Calculated properties

formula; space group; system; method; result
TeIBr; P21/m, #11; element: I; r²SCAN+D4 with spin-orbit coupling; "principal EFG component Vzz at I 106.21 10²¹ V/m²; I quadrupolar asymmetry parameter ηQ 0.02; ¹²⁷I nuclear quadrupole coupling constant 1766.9 MHz; highest ν_NQR(¹²⁷I) 530.0 MHz"
NaSrSb; Pnma; -; DFT-HSE06; calculated bandgap energy 1.75 eV
Th3C2As; P-3m1, #164; compare: mixture; DFT-PBEsol; "PBEsol equilibrium volume 21.16 Å3/atom; energy of formation ΔEf (GGA-PBEsol) -0.642 eV/atom"
TlCu4Te4; C2/m, #12; -; r²SCAN+rVV10; "spectral width of the transparent region above the lowest plasmon frequency 0.00 eV; spectral bandwidth of optical hyperbolicity 0.67 eV; chroma C* 22; color coordinate L* 52; color coordinate a* 14; CIE b* -17"